DFT-r2SCAN run on tetragonal MnRuAl [P4mm, no. 99] finished: largest atomic moment = 3.53 μB, magnetisation = 0.02 T, size of the spin polarisation at Fermi level = 30 %, lead of parallel spins over the best other order = -126 meV per magnetic atom